| crystal | symmetry | theory | mean Bader basin volume (Ca) [Å³] | mean Bader basin volume (O) [Å³] |
|---|---|---|---|---|
| calcium dioxide (CaO<sub>2</sub>) | C2/c, monoclinic | r²SCAN | 11.4 | 13.3 |